Cs3IrO4 (space group I4/mmm), S substituting for O, 1 in 16 / r2SCAN+D3(BJ)-ATM / substitution energy: 1.78 eV